According to Stillinger-Weber (force field), Cd5HgSe3Te3 (space group P3m1) has a Hill shear modulus of 22.57 GPa, a Hill-averaged Young's modulus of 58.40 GPa, a single-crystal elastic constant C11 of 78.62 GPa, a single-crystal elastic constant C12 of 33.28 GPa, a single-crystal elastic constant C13 of 29.51 GPa and a single-crystal elastic constant C33 of 83.05 GPa. At the DD-r²SCANH level, PSF$_3$ (thiophosphoryl fluoride) (space group Pmn2$_1$) (at a pressure of 6 GPa) shows a calculated band gap of 8.3 eV.